Simulation summary

r2SCAN predicts that double perovskite Ca2CrOsO6 has a formation enthalpy of -2.44 eV atom⁻¹. r2SCAN gives cubic NiZn3 (space group Pm-3m) a formation enthalpy of -0.16 eV atom⁻¹.